First-principles data

gaseous Ti(NMe2)3 (name: tris(dimethylamido)titanium) was studied in r²SCAN-D4//ωB97X-D3(BJ) (remark: not checked against measurements; a ground state's spin is unsure), where its electron affinity E(optimized neutral) − E(optimized anion) equals 0.01 eV and its anion vertical detachment energy equals 0.48 eV.
the Σ7 (111) twist grain boundary in diamond-cubic C was studied in r²SCAN (remark: not checked against measurements), where its ideal fracture energy referenced to plain, relaxed crystal surfaces equals 6.55 J m⁻² and its bulk cleavage energy on the grain boundary planes equals 9.87 J m⁻².